Q: What does r2SCAN meta-GGA give for La8IrPt2C (space group P2/m)?
A: The number of electrons in occupied 5d states per La atom is 2.0, the normalized first moment of the occupied La 5d projected density of states about EF is -1.93 eV, the number of electrons in occupied 4f states per La atom is 0.2, the normalized first moment of the occupied La 4f projected density of states about EF is -2.14 eV, the number of electrons in occupied 5d states per Ir atom is 7.9 and the normalized first moment of the occupied Ir 5d projected density of states about EF is -2.99 eV.

Task: estimate the r2SCAN meta-GGA result for intermetallic Zr2Be2Tl (space group Cmmm, No. 65).
Answer: Bader partial charge averaged over Zr sites 1.24 e and Bader partial charge averaged over Tl sites -1.45 e

Task: estimate the r2SCAN meta-GGA result for intermetallic La2Pd5Ga (space group I4mm, No. 107).
Answer: formation energy -0.79 eV atom⁻¹

Task: estimate the r2SCAN meta-GGA result for lanthanum magnesium copper silicide (LaMgCuSi2) (space group I-4m2, No. 119).
Answer: ωp 3.06 eV, √⟨v_F²⟩ 4.93 ×10⁵ m/s, resistivity–mean free path product (ρλ) 28.4 ×10⁻¹⁶ Ω m², ωp,min 2.97 eV, maximum plasma frequency 3.11 eV and resistivity–mean free path product along the best axis 26.2 ×10⁻¹⁶ Ω m²

Q: What does r²SCAN+rVV10 give for La2CuBi4 (space group P-4m2)?
A: The mean atomic volume is 29.5 A^3/atom.

Q: What does r2SCAN meta-GGA give for iridium antimonide (IrSb2) (space group P21/c, No. 14)?
A: The nearest-neighbour Ir–Sb distance is 2.61 angstrom.

Q: What does r2SCAN meta-GGA give for barium zinc silicide (BaZnSi) (space group P63/mmc, No. 194)?
A: The nearest-neighbour Zn–Si distance is 2.51 angstrom, the nearest-neighbour Ba–Si distance is 3.51 angstrom and the nearest-neighbour Ba–Zn distance is 3.51 angstrom.

Q: What does r2SCAN meta-GGA give for NaAlSeS (space group Cc)?
A: The splitting of the top two valence bands is 0.17 eV.